Computed values

Calculations on Pb3GeO5 in P21 with r2SCAN+rVV10 yield a theoretical lowest direct bandgap of 2.75 eV. Calculations on Hg2CdSe2S in P3m1 with HSE yield a theoretical lowest direct bandgap of 0.35 eV and a bandgap calculated with spin–orbit coupling (SOC) of 0.23 eV. With HSE06+D3, we obtain for Bi2Sn2Te5 in P-3m1 a theoretical lowest direct bandgap of 0.48 eV, a bandgap calculated with spin–orbit coupling (SOC) of 0.07 eV, a D_calc of 7.59 g/cm3 and an energy above the lowest-energy combination of other phases of 0 meV/atom. With HSE, we obtain for HgInAlS4 in I-4 a theoretical lowest direct bandgap of 2.59 eV.